Within PBE, HfZr$_{2}$NbS$_{8}$ in Pmm2, orthorhombic is found to have a DOS within ~0.4 eV of E$_{F}$ of 0.218 states/eV per atom.
Within LAK, YNiPdAl$_{3}$ in P6$_{3}$/mmc, hexagonal is found to have a DOS within ~0.4 eV of E$_{F}$ of 0.431 states/eV per atom.